DFT results

crystal  symmetry  case  method  remark  surface energy [J/m2]  experiment
zinc-blende InSb  F-43m  (110) surface, 9.4 Å film  r²SCAN  -  0.4  -
(11-20) rhombohedral Ga3 In2 P5 surface  R3m  4.0 Å film  PET-OMAD-S+D3(BJ) (machine-learned potential)  -  0.9  -
(111) fluorite-type PbF2 surface  -  13.6 Å film  GGA-PBE  doubtful: it includes the strain energy of another functional's geometry  0.2  -
Cs3BrI2  Cmmm  (100) surface, 15.7 Å film  GGA-PBE  doubtful: it includes the strain energy of another functional's geometry  0.1  -
(11-20) rhombohedral Al1 C1 Si1 Ta1 surface  R3m  7.6 Å film  GGA-PBEsol  -  2.1  -
In2GaN2As  P3m1  (11-20) surface, 5.4 Å film  PET-MAD-S 1.6 (machine-learned potential)  -  0.6  -
(10-10) 6H-ZnS surface  P6_3mc  11.1 Å film  r2SCAN+D3(BJ)-ATM  doubtful: it includes the strain energy of another functional's geometry  1.0  -
(010) monoclinic Al4 As2 P1 Sb1 surface  Cm  4.1 Å film  LDA  doubtful: it includes the strain energy of another functional's geometry  0.7  -
CoAl  R-3m  (10-10) surface, 4.6 Å film  GGA-PBE  doubtful: it includes the strain energy of another functional's geometry  1.7  -
(10-10) hexagonal C2 Ge1 Ta1 surface  P6_3mc  5.6 Å film  LDA  -  1.9  -
(11-20) rhombohedral Pb1 S1 Se1 Sn1 surface  R3m  8.5 Å film  GGA-PBEsol  -  0.3  -
(010) monoclinic K2 Pb1 Si1 Te4 surface  C2/m  10.5 Å film  WC  doubtful: it includes the strain energy of another functional's geometry  0.1  -
(11-20) trigonal Hg2 Se1 Te1 surface  P3m1  8.8 Å film  GGA-PBEsol  doubtful: it includes the strain energy of another functional's geometry  0.1  -
Au3Cu  Pm-3m  (111) surface, 4.6 Å film  SCAN  doubtful: it includes the strain energy of another functional's geometry  0.9  -
(11-20) rhombohedral B2 N1 P1 surface  R3m  4.4 Å film  MACE-MPA-0 (machine-learned potential)  -  0.9  -
rock-salt BaO  Fm-3m  (001) surface, 13.7 Å film  GGA-PBEsol  -  0.4  -
(100) orthorhombic Ru1 Se2 surface  Pnnm  12.3 Å film  MACE-MPA-0 (machine-learned potential)  -  1.4  -
(100) orthorhombic Pb2 S1 Se1 surface  Pmmn  8.6 Å film  WC  doubtful: it includes the strain energy of another functional's geometry  0.4  -
WMoN2  P3m1  (11-20) surface, 4.4 Å film  GGA-PBEsol  -  1.6  -
(11-20) trigonal Bi2 Mg2 Sr1 surface  P-3m1  4.8 Å film  PET-OMAD-S (machine-learned potential)  -  0.5  -
(100) tetragonal Ga1 In2 Sb3 surface  I-4m2  6.9 Å film  GGA-PBE  -  0.4  -
(11-20) rhombohedral F4 In1 Na1 surface  R-3m  3.9 Å film  GGA-PBE  -  0.2  -
Ruddlesden-Popper Ba2PbO4  I4/mmm  (001) surface, 13.4 Å film  GGA-PBE  -  0.5  -
(100) orthorhombic As1 B1 Ga2 Sb2 surface  Imm2  5.9 Å film  r²SCAN  doubtful: it includes the strain energy of another functional's geometry  0.6  -
TiAlO3  R3c  (11-20) surface, 7.4 Å film  MACE-MPA-0 (machine-learned potential)  -  1.2  -
rutile TiO2  P42/mnm  (110) surface, 12.9 Å film  r2SCAN+rVV10  -  0.8  TiO2 (rutile, P42/mnm): mean surface energy 2.2 J/m² (surface enthalpy)
(001) orthorhombic Hf1 Si6 Ta2 surface  C222  6.6 Å film  GGA-PBEsol  -  2.6  -
(100) tetragonal O6 Sr2 Ti1 Zr1 surface  I4/m  11.2 Å film  MACE-MPA-0 (machine-learned potential)  -  0.9  -
(100) orthorhombic Bi1 In5 Sb4 surface  Imm2  7.0 Å film  AM05  doubtful: it includes the strain energy of another functional's geometry  0.4  -
(11-20) rhombohedral Al1 Ga2 In1 Sb4 surface  R3m  8.8 Å film  r²SCAN  -  0.5  -
ilmenite-type LiTaO3  R-3  (0001) surface, 4.8 Å film  GGA-PBEsol  doubtful: it includes the strain energy of another functional's geometry  0.3  -
SnSiO4  Cmmm  (010) surface, 6.4 Å film  GGA-PBEsol  -  1.1  -